Calculated properties

Task: estimate the LDA result for Ni₂B (I4/mcm).
Answer: electronic density of states near the Fermi level (within about 0.2 eV) 0.607 states/eV per atom

Task: estimate the vdW-DF3-opt1 result for GaBNP (Pmc2₁).
Answer: calculated lowest direct band-gap energy E_dir 0.552 eV

Q: What does HLE17 give for CrSe2 (P-3m1)?
A: The electronic density of states near the Fermi level (within about 0.2 eV) is 0.497 states/eV per atom, the average Fermi velocity is 4.730 10⁵ m/s, the spin polarization near the Fermi level is 41.22 % and the largest local spin magnetic moment μ_spin is 3.319 Bohr magnetons.

Q: What does r2SCAN give for L21 TiPd₂Sn?
A: The electronic density of states near the Fermi level (within about 0.2 eV) is 0.579 states/eV per atom, the average Fermi velocity is 3.711 10⁵ m/s, the ħω_p (directional average) is 3.785 eV and the (ρλ)_avg over directions is 14.02 10⁻¹⁶ Ω m².

Task: estimate the PBEsol result for Mg₃Ir₂Cu (Cmmm) (remark: without LO-TO splitting).
Answer: top zone-centre optical mode 360 cm-1

Task: estimate the MACE-MPA-0 (machine-learned potential) result for Ti₃Mo (P4/nmm) (remark: doubtful: the cell is unstable against strain in DFT).
Answer: bulk modulus B 93 GPa

Task: estimate the vdW-DF-C09 result for In2Al2PBi3 (R3m).
Answer: V/N 32.2 Å³ per atom

Q: What does LDA give for Cd₄SSe₃ (R3m)?
A: The V/N is 26.5 Å³ per atom.

Task: estimate the PBEsol result for NaTaN₂ (I-42d).
Answer: isotropically averaged refractive index n(λ → ∞) 2.384 and optical anisotropy Δn (ne − no) 0.191

Task: estimate the HSE06 result for Pb₃CdSSe₃ (Cm).
Answer: calculated Eg 1.28 eV

Task: estimate the PET-MAD-S 1.6 (machine-learned potential) result for Sc₄Zn₃Mg (R-3m).
Answer: G_VRH 40.33 GPa, E_Hill 100.5 GPa, C11 128.6 GPa, C12 42.63 GPa, C13 27.96 GPa and C33 140.1 GPa

Q: What does PBEsol give for CaPdAlGe (R3m)?
A: The V/N is 20.4 Å³ per atom.

Task: estimate the HSE06+BSE result for Mg₃ZnO₄ (R-3m).
Answer: binding energy of the lowest Q = 0 exciton 0.694 eV and real part of the complex refractive index at 589 nm with excitonic effects 1.832

Task: estimate the r2SCAN result for Ti₃Ta₃C₄N₂ (P4mm).
Answer: electronic density of states near the Fermi level (within about 0.4 eV) 0.340 states/eV per atom

Task: estimate the PBEsol result for SrZnGaGe₂ (I-4m2).
Answer: lowest ω_opt(Γ) (< 0 if imaginary) 55.38 cm-1

Q: What does LDA give for Bi₃Sb₂S (P-3m1)?
A: The V/N is 28.6 Å³ per atom.